DFT results

Compound	Space group	Case	Method	Result
HfTa2Nb2C5	C2/m	neutral Hf-on-Ta antisite, 30-atom cell	DFT-r2SCAN	avg. 1NN radial relaxation around the defect (+ outward, − inward) 0.033 angstrom; maximum host-atom displacement Δr_max 0.036 angstrom
CaLa9Y2	P4/mmm	neutral La vacancy (site 4 of 4), 24-atom cell	DFT-r2SCAN	avg. 1NN radial relaxation around the defect (+ outward, − inward) -0.073 angstrom; maximum host-atom displacement Δr_max 0.655 angstrom
La5Zn2Te	I4/mcm	neutral Zn vacancy, 32-atom cell	DFT-r2SCAN	avg. 1NN radial relaxation around the defect (+ outward, − inward) -0.043 angstrom; maximum host-atom displacement Δr_max 0.213 angstrom
Al3NP2	P3m1	neutral P vacancy (site 1 of 4), 48-atom cell	DFT-r2SCAN	avg. 1NN radial relaxation around the defect (+ outward, − inward) 0.179 angstrom
TaIrO4	C2/m	neutral Ta vacancy, 48-atom cell	DFT-r2SCAN	avg. 1NN radial relaxation around the defect (+ outward, − inward) 0.201 angstrom; maximum host-atom displacement Δr_max 0.248 angstrom
Ga5Al3P8	Pmm2	neutral P vacancy (site 2 of 5), 32-atom cell	DFT-PBEsol	avg. 1NN radial relaxation around the defect (+ outward, − inward) -0.225 angstrom; maximum host-atom displacement Δr_max 0.425 angstrom
CaFe2Al3	Cmcm	neutral Fe vacancy, 24-atom cell	DFT-r2SCAN	avg. 1NN radial relaxation around the defect (+ outward, − inward) 0.001 angstrom; maximum host-atom displacement Δr_max 0.126 angstrom
TaNbWMo	Cmm2	neutral Nb-on-Mo antisite, 36-atom cell	DFT-r2SCAN	avg. 1NN radial relaxation around the defect (+ outward, − inward) 0.027 angstrom; maximum host-atom displacement Δr_max 0.031 angstrom